DFT results

With harmonic transition-state theory on rev-vdW-DF2, we obtain for the reaction C₂H₂* + O* → CHC* + OH* on the Ru(0001) surface (remark: this method missed its lab check on barriers) a log10 of the forward rate constant in s⁻¹ at 200 °C, per site at unit coverages of -4.7, a log10 of the forward rate constant in s⁻¹ at 300 °C, per site at unit coverages of -1.5, a log10 of the forward rate constant in s⁻¹ at 400 °C, per site at unit coverages of 0.8 and a log₁₀(k_−1/s⁻¹), reverse step, per site with θ = 1 for each reacting adsorbate, T = 300 °C of 3.7. With harmonic transition-state theory on r2SCAN+rVV10//rev-vdW-DF2, we obtain for the reaction cyclo[C(CH2CH3)CH2CH2CH2CHCH]* → cyclo[C(CH2CH3)CH2CH2CHCHCH]* + H* on Mo(110) (remark: the same calculation in rev-vdW-DF2 missed its lab check on barriers) a log10 of the rate constant of the forward reaction in s⁻¹ at 200 °C of 11.5, a log10 of the rate constant of the forward reaction in s⁻¹ at 300 °C of 11.9, a log10 of the rate constant of the forward reaction in s⁻¹ at 400 °C of 12.2 and a log₁₀(k_−1/s⁻¹), reverse step, per site with θ = 1 for each reacting adsorbate, T = 300 °C of 4.4. With harmonic transition-state theory on optB88-vdW//rev-vdW-DF2, we obtain for the elementary step CF₂C(O)O* + * → CFC(O)O* + F* on Ir(111) (remark: the same calculation in rev-vdW-DF2 missed its lab check on barriers) a log10 of the rate constant of the forward reaction in s⁻¹ at 200 °C of 9.0, a log10 of the rate constant of the forward reaction in s⁻¹ at 300 °C of 9.8, a log10 of the rate constant of the forward reaction in s⁻¹ at 400 °C of 10.3 and a log₁₀(k_−1/s⁻¹), reverse step, per site with θ = 1 for each reacting adsorbate, T = 300 °C of 8.0. Calculations on the reaction Me-amd* → CH3CNCH3* + CH3N* on Al-terminated θ-CuAl2(001) (Me-amd: N,N'-dimethylacetamidinate) with harmonic transition-state theory on r2SCAN+rVV10//rev-vdW-DF2 (remark: the same calculation in rev-vdW-DF2 missed its lab check on barriers) yield a log10 of the rate constant of the forward reaction in s⁻¹ at 200 °C of 8.1, a log10 of the rate constant of the forward reaction in s⁻¹ at 300 °C of 8.9, a log10 of the rate constant of the forward reaction in s⁻¹ at 400 °C of 9.4 and a log₁₀(k_−1/s⁻¹), reverse step, per site with θ = 1 for each reacting adsorbate, T = 300 °C of 2.0.